RPBE predicts that tetragonal SrPbRu2O6 in I-42m (remark: doubtful: it includes the strain energy of another functional's geometry) has an E_mix (ref. SrRuO3 and PbRuO3, both I4/mcm) of -0.151 meV atom⁻¹.